{"compound": "Ba3Ru2O9", "space_group": "No. 167", "system": "temperature: 300", "method": "Boltzmann equation in PET-MAD, on a structure that the potential relaxed and DFT didn't", "κ_C/(κ_P + κ_C) at 300 K (phonon BTE, ML potential) [%]": 10.11, "relative contribution of four-phonon processes to the scattering of heat-carrying modes at 300 K, from the Boltzmann transport equation with a machine-learned potential [%]": 9.7, "phonon mean free path at 50% cumulative lattice thermal conductivity at 300 K (BTE, machine-learning potential) [nm]": 20.6, "a-axis lattice thermal conductivity at 300 K (BTE, machine-learned potential) [W/mK]": 2.41, "lattice thermal conductivity along the b axis at 300 K from the Boltzmann transport equation with a machine-learning potential [W/mK]": 2.41, "lattice thermal conductivity along the c axis at 300 K (BTE, MLIP) [W/mK]": 2.00}
{"compound": "BaPr2Se3", "space_group": "No. 164", "method": "r2SCAN+rVV10", "remark": "4f moments left out", "magnetic moment [μB/atom]": 0.0}
{"compound": "Sc3CoGa2Al9", "space_group": "No. 123", "system": "spin-orbit: if heavy", "method": "phonons alone in r2SCAN, at 300 K", "intrinsic (phonon-limited) resistivity ρ_e-ph at T = 300 K (r²SCAN plus SOC correction, if any) [μΩ·cm]": 14.35, "electron mean free path λ at 300 K (r2SCAN, with any SOC correction) [nm]": 13.5}
{"compound": "Sr6HoSc(BO3)6", "space_group": "No. 148", "method": "HSE06 with spin-orbit coupling where it matters", "remark": "without spin-orbit coupling", "electron band mass [m0]": 1.02}